First-principles data

formula; system; method; remark; Mo-Mo bond length (min) [Å]; longest Mo-Mo bond distance [Å]; molybdenum–chlorine bond distance to the adsorbate [Å]; molybdenum–tantalum bond distance to the adsorbate [Å]
clean (110) surface of molybdenum; "surface Mo atom (bonded to 10 Mo, and to Cl and Ta of the adsorbate; 0.1 Å above the adsorbate-free surface's top heavy atom; one of 4 alike) beside reacted TaCl5 (split into Cl3Ta (on Mo) and 2 × Cl (on Mo)), adsorption density 0.89 nm⁻²"; r2SCAN+rVV10; other products may be lower; 2.57; 3.22; 2.59; 2.69